We ran PBE on ScBe12 (No. 139) and found that its ΔEf is -0.12 eV/atom.
When Na2ZrGeSe4 (P2/c) is calculated with r²SCAN+rVV10, the mass density is 4.70 g/cm^3, the decomposition energy ΔEd (compound minus competing phases) is 13 meV per atom and the cohesive energy Ec is 4.09 eV/atom.
When Ba2CrNbO6 (No. 166) is calculated with r2SCAN, the cell volume per atom is 13.8 Å³/atom.
When TiPt2Be (No. 194) is calculated with r2SCAN, the cell volume per atom is 14.5 Å³/atom.
When BeNiO3 (No. 176) is calculated with r2SCAN, the ΔEf is -1.51 eV/atom.
We ran r²SCAN+rVV10 on AcICl3 (P-1) and found that its mass density is 4.76 g/cm^3, its decomposition energy ΔEd (compound minus competing phases) is 50 meV per atom and its cohesive energy Ec is 4.16 eV/atom.
We ran r2SCAN on GdGaWO6 (No. 4) and found that its mass density is 7.69 g/cm^3, its decomposition energy ΔEd (compound minus competing phases) is 31 meV per atom and its cohesive energy Ec is 6.24 eV/atom.
When NaCu3ZrS4 (No. 215) is calculated with r2SCAN, the ΔEf is -0.90 eV/atom.
We ran r2SCAN on CsBrO4 (I41/amd) and found that its mass density is 3.79 g/cm^3, its decomposition energy ΔEd (compound minus competing phases) is 256 meV per atom and its cohesive energy Ec is 2.67 eV/atom.
In the lab, Ca2Sn (Pnma) shows a density of 3.47 g/cm³ (single crystal, 273 K). When Ca2Sn (No. 62) is calculated with PBE, the mass density is 3.43 g/cm^3, the cohesive energy Ec is 2.98 eV/atom and the density of states at the Fermi level is 0.03 per eV per atom.
We ran r2SCAN on MgPt3 (Pm-3m) and found that its bulk elastic modulus is 205 GPa.
We ran r²SCAN+rVV10 on SrGeO2Se (Cm) and found that its cell volume per atom is 21.6 Å³/atom.
When LaFe2Si2O8 (P1) is calculated with r²SCAN+U, the highest magnetic moment on any atom is 3.88 μ_B, the Js is 0.00 T and the energy change from FM to the most stable non-FM ordering is -28 meV per magnetic atom.
When Na4Fe3SbO8 (No. 96) is calculated with r²SCAN+U, the cell volume per atom is 11.1 Å³/atom.
When ZrMn6Ga2Ge4 (No. 191) (double counting: fixed, kelvin: 600) is calculated with PBEsol+DMFT at 600 K with a fixed double counting, the percentage of magnetic-ion-derived states at the poorer edge of the DMFT gap Eg, reported as 0 if Eg is zero or set by a wide band is 0.0 %.
When ScNbO3 (R32) is calculated with r2SCAN, the cell volume per atom is 11.8 Å³/atom.
When ZrMn4As2 (No. 136) is calculated with r2SCAN, the highest magnetic moment on any atom is 3.04 μ_B, the Js is 0.00 T, the spin polarization ratio at the Fermi energy (absolute value) is 0.0 % and the energy change from FM to the most stable non-FM ordering is -114 meV per magnetic atom.
When EuRe2B6 (No. 65) is calculated with PBE, the bulk elastic modulus is 229 GPa.
When CdSc2HfO6 (No. 146) is calculated with r2SCAN, the ΔEf is -3.29 eV/atom.
When FeNF3 (No. 166) is calculated with r²SCAN+U, the magnetic moment per atom is 0.00 μB per atom.
We ran r²SCAN linear response on MnFeGaS4 (No. 82) (transition: Curie) and found that its mean-field Curie temperature from linear-response theory is 889 K, its Weiss temperature from linear-response exchange parameters is -967 K and its magnon bandwidth from linear-response theory is 109 meV.
When Th(PO4)I (No. 29) is calculated with r²SCAN+rVV10, the calculated bandgap energy is 2.82 eV.
In experiments on RbCdF3 (Pm-3m), the density is 4.971 g/cm³ (perovskite (cubic), 298 K, X-ray). We ran HSE06 on cubic RbCdF3 and found that its calculated min. direct gap is 6.86 eV, its mass density is 4.82 g/cm^3 and its decomposition energy ΔEd (compound minus competing phases) is -15 meV per atom.
We ran r2SCAN on Sc2OsCd (No. 225) and found that its magnetic moment per atom is 0.00 μB per atom.